DFT results

RPBE predicts that the (11-20) surface of CdIn4Sb4S [R3m] (remark: relaxed again to a volume 9% larger than its try's) has an E_ad of H using RPBE of 0.73 eV.

DFT-r2SCAN predicts that the (100) sulvanite copper niobium sulfide surface (remark: may be polar) has a specific surface energy of 0.70 J/m2.

DFT-r2SCAN gives the (021) surface of CaAu6 [C2/c] a vacuum work function of 4.13 eV.

DFT-r2SCAN predicts that the (001) surface of TaPt2Be [P4/mmm] has a vacuum work function of 4.61 eV.

DFT-r2SCAN predicts that tetragonal Al11NiTi4 [P4mm] has a calculated band-gap energy of 0.00 eV.

DFT-r2SCAN gives rhombohedral Ti4Bi2NaKO12 [R3] a calculated band-gap energy of 3.10 eV.

HSE06 with spin-orbit coupling where it matters, averaged at 300 K, over all directions predicts that tetragonal BeAg2GeSe4 [I-4] has an average hole effective mass (HSE06) of 0.59 m_e.

DFT-r2SCAN gives the (131) orthorhombic CoFeB surface [Fmmm] a r²SCAN adsorption energy of F of -0.689 eV.